Sn3CGe2 (P3m1), (11-20) surface, 6.1 Å film | PBEsol (remark: doubtful) | density of states within about 0.2 eV of the Fermi energy 0.253 states/eV per atom